Simulation summary

PET-OMat-S (machine-learned potential) predicts that Co6CdCu2Si3 (space group Cmmm) (remark: without LO-TO splitting) has an ω<sub>max</sub>(Γ) of 404 cm⁻¹.
DFT (LDA) gives a sheet of CdI2 a conduction band minimum below the vacuum level of 4.01 eV.
HSE06+D3 gives AuH<sub>4</sub>NTe<sub>4</sub>W (space group I-4, tetragonal) a crystal density of 6.473 g cm⁻³, a nearest-neighbor distance averaged over all atoms of 1.871 Å, a lattice parameter a of 8.858 Å, a lattice parameter c of 5.945 Å and a mean bond length between the Au site and its 6 nearest neighbours of 2.807 Å.
PET-OMat-S+D3(BJ) (machine-learned potential) predicts that C5H5NS3 (space group P-1) (remark: without LO-TO splitting) has an ω<sub>max</sub>(Γ) of 3100 cm⁻¹.
r2SCAN+D3(BJ) gives TeAs2 (space group P-3m1) (-0.75% uniaxial strain along [1-100]) an elastic strain energy of 0.347 meV atom⁻¹ and a uniaxial stress σ (positive in tension) of -0.619 GPa.
r2SCAN+D4 gives Ga3AlAsSb3 (space group R3m) a density of states N(E) averaged over approximately E<sub>F</sub> ± 0.2 eV of 0.026 states/eV per atom.
DFT (r2SCAN) gives CdGa<sub>2</sub> (space group I4/mmm, tetragonal) an elastic constant C<sub>44</sub> of 5.83 GPa, a Poisson's ratio (Voigt–Reuss–Hill average) of 0.443, a longitudinal sound velocity v<sub>l</sub> (polycrystalline) of 3.016 km/s, a S-wave velocity of the polycrystalline material of 0.963 km/s and a Debye temperature Θ<sub>D</sub> from the average sound velocity of 121.6 K.
DFT (PBEsol) predicts that IrPt<sub>8</sub> (space group I4/mmm, tetragonal) has a wavenumber of the lowest-lying optical phonon at the Brillouin zone centre (negative if imaginary) of 102.9 cm⁻¹.